When tris(acetylacetonato)ruthenium adsorbed on a full inhibitor layer of (dimethylamino)trimethylsilane (bound by SiMe3(NMe2) + H* → SiC3H9* + C2H7N; 2.8 per nm²), less one molecule per cell, on a-SiO2 (4.1 OH/nm²) (1.45 nm² cell, gas at 10 Pa) is calculated with transition-state theory on r2SCAN+rVV10 (remark: not checked against measurements; crowded by its periodic images; one patch of a glass that a learned potential made; the slab has a lower form; with estimated vibrations), the log10 of the equilibrium fractional coverage by the intact molecule at 250 °C, ignoring reactions is -8.2. We ran transition-state theory on rev-vdW-DF2//r2SCAN+rVV10 on tetrakis(dimethylamido)hafnium adsorbed on a full inhibitor layer of methanesulfonic acid (bound by MeSO3H + NH2* → CH3SO3* + NH3; 3.4 per nm²), less one molecule per cell, on amorphous Si3N4 surface with 4.3 NH2 nm⁻² and 4.3 NH nm⁻² (1.16 nm² cell, gas at 10 Pa) (remark: not checked against measurements; one patch of a glass that a learned potential made; the slab has a lower form; with estimated vibrations) and found that its log10 of the equilibrium fractional coverage by the intact molecule at 250 °C, ignoring reactions is -13.4.